1. orthorhombic barium titanium selenide (BaTiSe₃) in Cmc2₁: r2SCAN+rVV10 nearest-neighbour Ti–Se distance 2.43 Å, nearest-neighbour Ba–Se distance 3.50 Å
2. BaAu4As2 in C2/m: r2SCAN+rVV10 interband ε2 averaged over 800–2500 nm 20
3. tetragonal BiIn₂S₄ in P4/nnc: r2SCAN with spin–orbit coupling spin-splitting energy ΔE (VB) 0.00 meV, linear-in-k valence-band spin-splitting parameter 0.00 eV Å, conduction-band spin splitting Δc 0.00 meV, k-linear conduction-band spin-splitting coefficient 0.00 eV Å
4. orthorhombic Ti₂Nb₄Ge₅ in Ibam: r²SCAN EFG Vzz (Ti) -3.41 ×10²¹ V/m², η of the EFG at Ti 0.91, Ti NQCC (absolute value) 20.3 MHz, highest NQR transition frequency for Ti 3.97 MHz
5. 2H-niobium diselenide: r2SCAN+rVV10 orbital-resolved DOS at EF for Nb 4d (eV⁻¹ per Nb atom) 0.74, orbital-resolved DOS at EF for Se 4p (eV⁻¹ per Se atom) 0.10
6. orthorhombic strontium aluminum fluoride (SrAlF₅) in P2₁2₁2₁: r²SCAN number of 3p electrons per aluminum atom in filled states 0.5, occupied Al 3p band center relative to the valence band maximum -3.17 eV, number of 2p electrons per fluorine atom in filled states 5.7, occupied F 2p band center relative to the valence band maximum -1.71 eV
7. orthorhombic Ba₂InTiS₅ in Cmc2₁: r2SCAN+rVV10 shifted to the HSE06 gap real part of the refractive index for E ∥ a at 589 nm 2.52, b-axis refractive index at 589 nm 2.39, refractive index along the c axis at 589 nm 2.37
8. orthorhombic LiC₄PN₄F₂ in Pbcm: r2SCAN shifted to the HSE06 gap long-wavelength limit of the optical refractive index n∞ 1.54, electronic contribution to the dielectric constant 2.37, real part of the complex refractive index at 589 nm 1.56, Δn (long-wavelength limit) 0.060, double refraction for 589 nm light 0.064, Vd 46